First-principles data

Task: estimate the r2SCAN+rVV10 result for the ligand transfer F* + HCOOH → HCOO* + HF, which hands HCOO to a top Hf atom (originally bonded to 5 F and 3 O) on fluorinated monoclinic HfO$_{2}$($\bar{1}$11) surface at a F coverage of 18.3 nm⁻² (lateral cell area of 1.31 nm²) (remark: the saddle may be that of another motion; the starting site has a lower form; the surface is metastable, as it has a lower form).
Answer: net Bader charge on the reacting Hf atom at the saddle point 2.82 e, net Bader charge on the reacting F atom at the saddle point -0.74 e and net Bader charge on the reacting H atom at the saddle point 0.79 e

Task: estimate the r2SCAN+rVV10 result for the etch step (*O)3Hf(OH) + HCl(g) → (*O)3HfCl + H2O(g) (HCl replacing OH; Hf in place of the reacting Si atom) on (101)-oriented α-cristobalite SiO$_{2}$ with 4.9 single surface silanol groups per square nanometer (periodic slab with a lateral area of 1.63 nm²) (remark: the saddle covers only a later part of the step; charges from the smooth valence density).
Answer: q$_{Bader}$(reacting Hf) at the TS 2.56 e, q$_{Bader}$(reacting O) at the TS -1.33 e, q$_{Bader}$(reacting Cl) at the TS -0.67 e and q$_{Bader}$(reacting H) at the TS 0.67 e